Simulation summary

optB88-vdW//rev-vdW-DF2 gives the reaction CH3N(CH2)CH2CH2N(CH3)CH3* → CH3N(CH3)CH2CH2NCH3* + CH2* on Si-terminated CoSi2(111) (remark: not checked against measurements) a reaction energy with each species adsorbed separately of -0.57 eV. CCSD(T)//PBE0-D3(BJ) gives the gas-phase reaction PH2(NEt2) → PH + HNEt2 (remark: not checked against measurements; the products need a change of spin) a Δ‡H at 298 K (one step) of 209.8 kJ/mol.